Calculated properties

r2SCAN gives a neutral missing Sc atom (next to 2 C, 1 P and 3 Se) in C2 P1 Sc6 Se3 (space group P1̄, triclinic) (supercell of 36 atoms) an average DOS within approximately ±0.4 eV of the Fermi level of 0.097 states/eV per atom.
LDA predicts that Hf substituting for Ti (8-fold site) in Ti5NiSb3 (space group P63/mcm) (1 in 20) has an average DOS within approximately ±0.4 eV of the Fermi level of 0.837 states/eV per atom.
PBEsol predicts that a neutral Mo-on-Ti antisite defect in Mo7 Ti1 (space group R3̄m, rhombohedral) (supercell of 32 atoms) has an average DOS within approximately ±0.4 eV of the Fermi level of 0.534 states/eV per atom.
HSE06 predicts that an Al-for-Ga substitution in MAX-phase V₂GaC (1 out of 8) has an average DOS within approximately ±0.4 eV of the Fermi level of 0.406 states/eV per atom.
PBEsol predicts that a Mo-for-vanadium substitution in Nb2 Rh1 V3 (space group P6₃/mmc, hexagonal) (16.7% Mo-doped) has an average DOS within approximately ±0.4 eV of the Fermi level of 1.058 states/eV per atom.
r2SCAN gives a neutral native Nb interstitial in C2 Ga1 In1 Nb4 (space group P6̄m2, hexagonal) (supercell of 32 atoms) an average DOS within approximately ±0.4 eV of the Fermi level of 0.388 states/eV per atom.
r2SCAN predicts that Al3 Mo1 N6 W2 (space group P3m1, trigonal) has an average DOS within approximately ±0.4 eV of the Fermi level of 0.280 states/eV per atom, an electron spin polarization in an energy window around E_F of -26.49 % and a highest spin magnetic moment among all atomic sites of 0.333 μB.
LDA gives a neutral interstitial H atom in Ge1 Te2 Y3 (space group P3̄m1, trigonal) (supercell of 24 atoms) an average DOS within approximately ±0.4 eV of the Fermi level of 0.318 states/eV per atom.
PBEsol predicts that a neutral C-on-Si antisite defect in C2 Si1 Ta1 (space group P4̄m2, tetragonal) (supercell of 32 atoms) has an average DOS within approximately ±0.4 eV of the Fermi level of 0.286 states/eV per atom.
r2SCAN gives a neutral missing Co atom (site 2 of 2) in Co2 Cr1 Fe1 (space group I4̄m2, tetragonal) (supercell of 32 atoms) (remark: doubtful) an average DOS within approximately ±0.4 eV of the Fermi level of 0.795 states/eV per atom, an electron spin polarization in an energy window around E_F of -57.64 %, a total magnetization of the cell of 18.47 μB and a highest spin magnetic moment among all atomic sites of 3.031 μB.
GAM gives a Rh-for-Co substitution (site 2 of 4) in Co8 Hf2 Nb1 Sc1 (space group R3m, rhombohedral) (1 out of 24) an average DOS within approximately ±0.4 eV of the Fermi level of 1.363 states/eV per atom.
r²SCAN+SOC predicts that Cu1 Pd12 Sn3 (space group P4/mmm, tetragonal) has an average DOS within approximately ±0.4 eV of the Fermi level of 0.650 states/eV per atom.